Computed values

1. amorphous In-Ga-Zn-O (In:Ga:Zn = 2:1:3), O atom (bonded to 1 In and 4 Zn; to 1 In and 3 Zn without the defect; 3.31 Å from the defect) at an O vacancy holding one H (charge -1; as H on metal; the missing O was bonded to 1 In and 2 Zn; nearest metals Zn at 1.9 Å, Zn at 2.2 Å, In at 2.4 Å, In at 2.8 Å and Zn at 3.1 Å): r²SCAN (remark: not checked against measurements; a learned potential made the glass; it may ionize in a larger cell; metals trap two of the electrons, and in HSE06 such forms are almost never as stable as charge +1; without the cell's charged background, about 0.2 eV higher per unit of positive charge; with the core hole its sign may differ) O 1s binding energy shift in the initial-state approximation, relative to the O mean in the pristine film 0.48 eV, initial-state chemical shift of the O 1s XPS binding energy from the same atom's defect-free value 0.31 eV
2. amorphous InGaZnO4, O atom (bonded to 2 In and 2 Zn; 3.25 Å from the defect) at an O vacancy (charge 0; the missing O was bonded to 1 In, 1 Ga and 1 Zn; nearest metals Zn at 1.7 Å, Ga at 1.7 Å, In at 2.5 Å, Ga at 2.6 Å and In at 2.9 Å): r²SCAN (remark: not checked against measurements; a learned potential made the glass; includes a lasting rearrangement of the glass; with the core hole its sign may differ) O 1s binding energy shift in the initial-state approximation, relative to the O mean in the pristine film 0.48 eV, initial-state chemical shift of the O 1s XPS binding energy from the same atom's defect-free value -0.02 eV
3. amorphous indium zinc oxide with an atomic In:Zn ratio of 1:1, O atom (bonded to 4 In; 3.85 Å from the defect) at interstitial H (charge -1; as H on metal; nearest metals In at 1.7 Å, In at 1.9 Å, In at 2.7 Å, In at 2.8 Å and In at 3.4 Å): r²SCAN (remark: not checked against measurements; a learned potential made the glass; usually not the lowest form at this charge; without the cell's charged background, about 0.2 eV higher per unit of positive charge; with the core hole its sign may differ) O 1s binding energy shift in the initial-state approximation, relative to the O mean in the pristine film 0.13 eV, initial-state chemical shift of the O 1s XPS binding energy from the same atom's defect-free value 0.16 eV
4. amorphous In-Ga-Zn oxide (In:Ga:Zn = 4:1:1), O atom (bonded to 2 In and 1 Ga; 2.77 Å from the defect) at an O vacancy (charge +2; the missing O was bonded to 3 In and 1 Zn; nearest metals Zn at 2.1 Å, In at 2.4 Å, In at 2.7 Å, In at 2.8 Å and Ga at 3.2 Å): r²SCAN (remark: not checked against measurements; a learned potential made the glass; includes a lasting rearrangement of the glass; without the cell's charged background, about 0.2 eV higher per unit of positive charge; with the core hole its sign may differ) O 1s binding energy shift in the initial-state approximation, relative to the O mean in the pristine film 0.11 eV, initial-state chemical shift of the O 1s XPS binding energy from the same atom's defect-free value 0.38 eV